When tetragonal CaTiO3 (space group I4/mcm) is calculated with GW (G₀W₀@HSE06), the calculated smallest direct gap is 4.397 eV. Experiment gives CaTiO3 (orthorhombic perovskite, Pnma) a smallest direct gap of 3.5 eV (Gamma-Gamma, approximate).

We ran HSE06+D3(BJ) on C12H14N4O6Zn (space group P-1) (remark: doubtful) and found that its hole mass (harmonic mean over directions) is 3.332 m_e.

When Hg3Cd5S7Se (space group P3m1) (lattice parameters set to Hg3Zn5S7Se values) is calculated with HSE06, the calculated band gap is 1.45 eV.

We ran PBEsol on Cd6Au (space group R-3) (lattice parameters set to Cd6Cu values) and found that its density of states within about 0.2 eV of the Fermi level is 0.279 states/eV per atom.